Crystal & Space group & Theory & Bulk modulus B [GPa] \\
\hline
Li$_2$InGaS$_3$Se & P1 & PET-OMat-S+D3(BJ) (machine-learned potential) & 44 \\